monoclinic Bi₂Sb₂SeSTe₄ [Cm]
functional: DFT (PBEsol)
energy of mixing ΔE_mix (reference states: BiSbSeTe₂ and BiSbSTe₂, both in space group Cm): 1.381 meV atom⁻¹